First-principles data

formula & system & functional & remark & result \\
\hline
the reaction Ir(cod)(Cp)* → Ir(Cp)* + cod* on Ir(111) precovered with 5.6 CO per nm² & 1.61 nm² cell, cod: 1,5-cyclooctadiene & RPBE//rev-vdW-DF2 & the barrier may be too high, as the path starts above the reactants' lowest state; DFT didn't follow the whole path; the reactant is unbound in this method, so this means little & forward barrier E$_a$,fwd, referenced to the adsorbed reactant 3.02 eV \\
intermediate in the gas-phase exchange of ligands between RhCl(CO)$_2$ and GeH$_4$ to give RhH(CO)$_2$ and GeH$_3$Cl & singlet, whose only reacting bonds are the old Rh-Cl and the new Rh-H & PBE0-D3(BJ)//ωB97X-D3(BJ) & not checked against measurements & 298 K enthalpy referenced to the isolated reactants -74.4 kJ mol⁻¹ \\
Be-substituted GaAlAs$_2$ (P-4m2, 6.25% of Ga atoms replaced, dopant density 6.8×10²⁰ cm⁻³) & ordered alloy, periodic array of neutral dopants, at the undoped r2SCAN lattice, no spin-orbit coupling & HSE06 on r2SCAN geometries & this method missed its lab check & c-axis optical mass m*$_{opt}$ (undoped host, rigid bands, same hole concentration) 0.467 m₀; rigid-band in-plane (⊥ c) optical effective mass of the undoped host at the same hole density 0.471 m₀ \\
NH/TiN(111) (1 ML, bulk-continuation N sites) & surface N atom (bonded to 2 H and 3 Ti; donating an H bond to Cl, donating an H bond to N; 0.2 Å above the adsorbate-free surface's top heavy atom) beside intact adsorbed AlCl3, coverage 1.08 per nm² & r2SCAN ΔSCF on r2SCAN+rVV10 geometries & its lab check passed, but had no case like this; an idealized termination; a bond of the surface opens & N 1s binding energy (referenced to the Fermi level, calibrated to one measured line) 398.02 eV; N 1s CLS relative to the substrate component 0.80 eV; N 1s initial-state shift vs. the substrate line -0.36 eV; final-state term of ΔE$_B$(N 1s) relative to the substrate peak 1.16 eV \\